Formula & Case & Method & Remark & d(Cl_ads–Mo_surf), shortest [angstrom] & min. d(Mo···Mo) between adsorbate and surface [angstrom] & Height of the precursor Mo atom above the topmost heavy atom of the undisturbed layer [angstrom] & net QTAIM (Bader) charge of the adsorbed species [e] \\
\hline
bare Mo(110) surface & MoCl5 adsorbed on a full inhibitor layer of diethyl sulfide (bound by Et2S → C2H5S* + C2H5*; 2.6 per nm²), less one molecule per cell,, 1.54 nm² supercell & r²SCAN+rVV10 & the reference layer relaxed to a lower form & 2.49 & 2.55 & -1.7 & -2.00 \\